Q: What does r2SCAN+rVV10 give for Mg₄STe₃ (space group Pmn2₁)?
A: The theoretical density is 3.51 g/cm^3, the E_hull (compound itself excluded from the hull) is 28 meV/atom and the atomisation energy per atom is 3.40 eV/atom.

Task: estimate the r²SCAN result for the (131) face of Ge₃Y (space group Cmcm).
Answer: ΔE_ads of undissociated H₂ at the r²SCAN level -0.21 eV

Task: estimate the r2SCAN+rVV10 result for the (201) face of AuCs₄ (space group Cmmm).
Answer: surface formation energy 0.12 J/m^2

Task: estimate the the study of a defect in HSE06 (with r2SCAN's lattice and size correction) result for Ti at the Sr position in NaCl-type OSr.
Answer: EC − ED (HSE06) 0.60 eV and deepest defect level from the nearest band edge (HSE06) 1.44 eV